Simulation summary

| compound | system | theory | remark | result |
|---|---|---|---|---|
| amorphous SiO₂ surface bearing 4.1 OH groups per nm² | reaction Hacac → acac* + H* (by O-H scission, opening one of the surface's Si-O bonds; Hacac = acetylacetone (enol)), 1.45 nm² cell | ωB97M-V//r2SCAN+rVV10 | r2SCAN+rVV10 missed its lab check on barriers; one patch of a glass that a learned potential made; the slab has a lower form | reaction barrier from the adsorbed state 1.42 eV; apparent barrier (transition state vs. separated reactants) 0.27 eV |
| Si(100)-(2×1), with one F on each dimer atom | etch step (*Si)2(*SiF)Si• + PF5(g) → (*Si)2(*SiF)SiF + PF4(g) (the dangling bond taking F from PF5), 1.18 nm² cell | rev-vdW-DF2//r2SCAN+rVV10 | r2SCAN+rVV10 missed its lab check on barriers; its electronic state is in doubt; semilocal DFT tends to lower or remove radicals' barriers; the path was followed in a higher electronic state | energy barrier from the adsorbed state 0.57 eV; energy of the transition state relative to the isolated reactants 0.32 eV; barrier for the reverse step, starting from the adsorbed products -0.01 eV |